DFT results

K2Zn21Se22(001) (#115)
functional: band alignment in G0W0 (on r2SCAN's bands)
G0W0 ionization potential: 2.68 eV
G0W0 electron affinity: -0.05 eV

Sc10RuRhPd6CuHg (#129)
functional: r2SCAN meta-GGA
shear modulus: 45 GPa
Young's modulus E: 119 GPa

Ba2Pd3Ge (#166)
functional: r2SCAN meta-GGA
bulk modulus: 73 GPa

MgSe (P4/nmm)
functional: r2SCAN+rVV10
total magnetic moment per atom: 0.00 μB per atom